{"formula": "Sc3Pt2Ga", "sg": "Immm", "case": "-0.5% biaxial strain in the (010) plane", "xc": "DFT (PBEsol)", "density of states within about 0.2 eV of the Fermi energy [states/eV per atom]": 0.548, "energy relative to the unstrained structure [meV per atom]": 0.521, "mean in-plane stress (negative in compression) [GPa]": -0.744}
{"formula": "InSnBi", "sg": "Pnma", "case": "biaxial ε_∥ = +1.5%, (010) plane", "xc": "DFT (PBEsol)", "density of states within about 0.4 eV of the Fermi energy [states/eV per atom]": 0.508}